DFT results

We ran r2SCAN+rVV10 on CsHg3Cl7 [C2/m] and found that its mean Bader charge on cesium atoms is 0.87 e, its mean Bader charge on mercury atoms is 0.90 e and its mean Bader charge on chlorine atoms is -0.51 e.

When Al₂ScY [Fm3̄m, No. 225] is calculated with r²SCAN, the mean Bader charge on yttrium atoms is 1.29 e, the mean Bader charge on scandium atoms is 1.32 e and the mean Bader charge on aluminum atoms is -1.30 e.

We ran r²SCAN on Ag₁₃Ga₅ [Pm, No. 6] and found that its mean Bader charge on silver atoms is -0.09 e and its mean Bader charge on gallium atoms is 0.22 e.

We ran r²SCAN on Al₂Ga₂Y [I4/mmm, No. 139] and found that its mean Bader charge on yttrium atoms is 1.60 e, its mean Bader charge on gallium atoms is -2.01 e and its mean Bader charge on aluminum atoms is 1.22 e.

We ran r²SCAN on SSbSc₃ [C2/c, No. 15] and found that its mean Bader charge on scandium atoms is 1.20 e, its mean Bader charge on antimony atoms is -1.88 e and its mean Bader charge on sulfur atoms is -1.73 e.

When SrLaIn2 [P4/mmm] is calculated with r²SCAN, the mean Bader charge on strontium atoms is 1.27 e, the mean Bader charge on lanthanum atoms is 1.25 e and the mean Bader charge on indium atoms is -1.26 e.

We ran r2SCAN+rVV10 on Br₂CdH₂Se [Cmc2₁, No. 36] and found that its mean Bader charge on cadmium atoms is 1.01 e, its mean Bader charge on hydrogen atoms is 0.00 e, its mean Bader charge on selenium atoms is 0.15 e and its mean Bader charge on bromine atoms is -0.58 e.

When InK₆O₄ [P6₃mc, No. 186] is calculated with r²SCAN, the mean Bader charge on potassium atoms is 0.74 e, the mean Bader charge on indium atoms is 1.57 e and the mean Bader charge on oxygen atoms is -1.44 e.

When NiSn₂Y₃ [Pnma, No. 62] is calculated with r²SCAN, the mean Bader charge on yttrium atoms is 1.57 e, the mean Bader charge on nickel atoms is -1.16 e and the mean Bader charge on tin atoms is -1.77 e.

We ran r2SCAN+rVV10 on C₇H₅N₃OS [P2₁/c, No. 14] and found that its mean Bader charge on carbon atoms is 0.43 e, its mean Bader charge on hydrogen atoms is 0.19 e, its mean Bader charge on oxygen atoms is -1.12 e, its mean Bader charge on nitrogen atoms is -0.98 e and its mean Bader charge on sulfur atoms is 0.10 e.

We ran r²SCAN on IIn₂O₈Tl [Cmmm, No. 65] and found that its mean Bader charge on thallium atoms is 1.69 e, its mean Bader charge on indium atoms is 2.06 e, its mean Bader charge on iodine atoms is 3.68 e and its mean Bader charge on oxygen atoms is -1.19 e.

When NaPo₂Sc [R3̄m, No. 166] is calculated with r2SCAN+rVV10, the mean Bader charge on sodium atoms is 0.84 e, the mean Bader charge on scandium atoms is 1.65 e and the mean Bader charge on polonium atoms is -1.25 e.

We ran r²SCAN on Au₁₀CaSr [Pmmm, No. 47] and found that its mean Bader charge on strontium atoms is 1.51 e, its mean Bader charge on calcium atoms is 1.53 e and its mean Bader charge on gold atoms is -0.30 e.

When Ni5Pt2 [C2/m] is calculated with r²SCAN, the mean Bader charge on nickel atoms is 0.22 e and the mean Bader charge on platinum atoms is -0.56 e.

When La4Bi2PS [Imma] is calculated with r2SCAN+rVV10, the mean Bader charge on lanthanum atoms is 1.59 e, the mean Bader charge on bismuth atoms is -1.53 e, the mean Bader charge on phosphorus atoms is -1.83 e and the mean Bader charge on sulfur atoms is -1.48 e.

When BCsS₄Th [P2₁/m, No. 11] is calculated with r2SCAN+rVV10, the mean Bader charge on cesium atoms is 0.83 e, the mean Bader charge on thorium atoms is 2.37 e, the mean Bader charge on boron atoms is 1.56 e and the mean Bader charge on sulfur atoms is -1.19 e.

When FeRh₂V [P4/mmm, No. 123] is calculated with r²SCAN, the mean Bader charge on vanadium atoms is 1.17 e, the mean Bader charge on iron atoms is 0.43 e and the mean Bader charge on rhodium atoms is -0.80 e.

We ran r2SCAN+rVV10 on GaPS₂Se₂ [C2, No. 5] and found that its mean Bader charge on gallium atoms is 1.17 e, its mean Bader charge on phosphorus atoms is 1.02 e, its mean Bader charge on selenium atoms is -0.38 e and its mean Bader charge on sulfur atoms is -0.71 e.

We ran r²SCAN on AlN₂SSc₄ [P6̄m2, No. 187] and found that its mean Bader charge on scandium atoms is 1.66 e, its mean Bader charge on aluminum atoms is -1.23 e, its mean Bader charge on nitrogen atoms is -1.99 e and its mean Bader charge on sulfur atoms is -1.41 e.

We ran r²SCAN on La₃Pd₅ [Cmcm, No. 63] and found that its mean Bader charge on lanthanum atoms is 1.47 e and its mean Bader charge on palladium atoms is -0.88 e.

We ran r²SCAN on Hf₃NiSi₃ [C2/m, No. 12] and found that its mean Bader charge on hafnium atoms is 1.44 e, its mean Bader charge on nickel atoms is -0.93 e and its mean Bader charge on silicon atoms is -1.13 e.

We ran r²SCAN on Au₆PdSn [P6̄m2, No. 187] and found that its mean Bader charge on palladium atoms is 0.06 e, its mean Bader charge on gold atoms is -0.16 e and its mean Bader charge on tin atoms is 0.92 e.

When GeMgPt₅ [P4/mmm, No. 123] is calculated with r²SCAN, the mean Bader charge on magnesium atoms is 1.67 e, the mean Bader charge on platinum atoms is -0.49 e and the mean Bader charge on germanium atoms is 0.79 e.

We ran r²SCAN on Ag₂BaIn₂ [I4/mmm, No. 139] and found that its mean Bader charge on barium atoms is 1.30 e, its mean Bader charge on silver atoms is -0.66 e and its mean Bader charge on indium atoms is 0.01 e.

We ran r²SCAN on Ca6Au2S [P21/c] and found that its mean Bader charge on calcium atoms is 1.23 e, its mean Bader charge on gold atoms is -2.86 e and its mean Bader charge on sulfur atoms is -1.66 e.

We ran r²SCAN on CuO₆SbSn [P4₂nm, No. 102] and found that its mean Bader charge on copper atoms is 1.54 e, its mean Bader charge on tin atoms is 2.63 e, its mean Bader charge on antimony atoms is 3.09 e and its mean Bader charge on oxygen atoms is -1.21 e.

When Cs2CoP4O12 [P21/c] is calculated with r2SCAN+U, the mean Bader charge on cesium atoms is 0.92 e, the mean Bader charge on cobalt atoms is 1.52 e, the mean Bader charge on phosphorus atoms is 3.85 e and the mean Bader charge on oxygen atoms is -1.56 e.

We ran r²SCAN on In₁₂MgSr₂ [P4/nbm, No. 125] and found that its mean Bader charge on strontium atoms is 1.39 e, its mean Bader charge on magnesium atoms is 1.44 e and its mean Bader charge on indium atoms is -0.35 e.

We ran r²SCAN on YMg5Ir [Cmcm] and found that its mean Bader charge on yttrium atoms is 1.55 e, its mean Bader charge on magnesium atoms is 0.58 e and its mean Bader charge on iridium atoms is -4.46 e.

We ran r2SCAN+rVV10 on YbSe4Cl6 [P-1] and found that its mean Bader charge on ytterbium atoms is 1.98 e, its mean Bader charge on selenium atoms is 0.36 e and its mean Bader charge on chlorine atoms is -0.57 e.

We ran r²SCAN on AgCs₃Pb₄ [Pmmn, No. 59] and found that its mean Bader charge on cesium atoms is 0.72 e, its mean Bader charge on silver atoms is -0.37 e and its mean Bader charge on lead atoms is -0.45 e.

We ran r²SCAN on AuCrCuMn [I4̄m2, No. 119] and found that its mean Bader charge on chromium atoms is 0.71 e, its mean Bader charge on manganese atoms is 0.62 e, its mean Bader charge on copper atoms is -0.17 e and its mean Bader charge on gold atoms is -1.15 e.